First-principles data

[DFT-r2SCAN] Ba4SnP in P4/mmm: reflectance (450 nm) = 36 %, reflectance (550 nm) = 33 %, reflectance (633 nm) = 31 %, reflectance (650 nm) = 31 %
[DFT-r2SCAN] Cu₈Zn₂Ga in C2/m: elastic constant (C11) = 228 GPa, elastic constant (C12) = 136 GPa, elastic constant (C13) = 75.6 GPa, elastic constant (C22) = 172 GPa, elastic constant (C23) = 134 GPa, elastic constant (C33) = 231 GPa